Computed values

crystal, symmetry, system, functional, remark, result
C15 Os2U, -, -, r2SCAN, -, electric field gradient V_zz at Os -24.3 ×10²¹ V/m²; (V_xx − V_yy)/V_zz at the Os site 0.00; modulus of the osmium nuclear quadrupole coupling e²Qq/h 506 MHz; highest Os NQR frequency 253 MHz
Sr3Cr2NbO9, P-3m1, -, r2SCAN+U shifted to the HSE06 gap, -, "n_∞ 2.60; electronic contribution to the dielectric constant 6.94; refractive index at 589 nm 1.53; double refraction at long wavelengths 1.001; birefringence value (Δn) at λ = 589 nm 2.306; E_onset (direct absorption, α = 1/μm) 1.34 eV"
SnZnSbP, Cc, -, r2SCAN+rVV10, -, "single-axis rms displacement u_rms (Zn, 0 K) 0.048 angstrom; single-axis rms displacement u_rms (Sn, 0 K) 0.039 angstrom; single-axis rms displacement u_rms (Sb, 0 K) 0.039 angstrom; single-axis rms displacement u_rms (P, 0 K) 0.050 angstrom"
VPdAu2, P21/m, -, r2SCAN, -, energy above the hull (EAH) 48 meV/atom
Ba6PdAg, R-3, -, r2SCAN, -, modulus of the palladium nuclear quadrupole coupling e²Qq/h 6.34 MHz; highest Pd NQR frequency 1.90 MHz; electric field gradient V_zz at Ag 1.08 ×10²¹ V/m²; (V_xx − V_yy)/V_zz at the Ag site 0.00
Ba2Ge, Pnma, holes, r2SCAN + spin-orbit coupling, "The undoped crystal's own electrons and holes change the coefficient by 10 μV/K or more up to 10¹⁸ per cm³ at 300 K, up to 10¹⁹ at 600 K and up to 10²⁰ at 900 K, and the second set's often at heavier doping and lower temperature too. Those values, of which some even have their sign reversed, hang on the gap, and on giving electrons and holes the same relaxation time. r2SCAN usually makes a gap too narrow. HSE06 gives these bands a gap of 0.33 eV", peak relaxation-time-normalized power factor at 300 K 9.8 ×10¹⁰ W/(m K² s); peak relaxation-time-normalized power factor at 600 K 23 ×10¹⁰ W/(m K² s); peak relaxation-time-normalized power factor at 900 K 34 ×10¹⁰ W/(m K² s)
PtIr3Ge4, Pm, -, r2SCAN, -, electric field gradient V_zz at Pt 19.6 ×10²¹ V/m²; (V_xx − V_yy)/V_zz at the Pt site 0.70
InCuS2, R3m, conduction electrons, HSE06 + spin-orbit coupling, -, Seebeck coefficient S at T = 300 K and doping concentration 1e+18 cm⁻³ -58 μV K⁻¹